Calculated properties

Q: What does r2SCAN ΔSCF on r2SCAN+rVV10 geometries give for a surface Ru atom (bonded to 2 H, 6 Al and 4 Ru; 0.1 Å above the adsorbate-free surface's top heavy atom; one of 3 alike) beside reacted trisilylamine (split into H4NSi3 (on Al and Ru) and 5 × H (on Ru)) on bare RuAl(110) (coverage 1.00 per nm²) (remark: its lab check passed, but had no case like this; other products may be lower)?
A: The XPS chemical shift of Ru 3d5/2 from the substrate component is 0.05 eV, the initial-state contribution to the Ru 3d5/2 core-level shift relative to the substrate peak is 0.12 eV and the ΔBE_final(Ru 3d5/2) vs. substrate peak is -0.07 eV.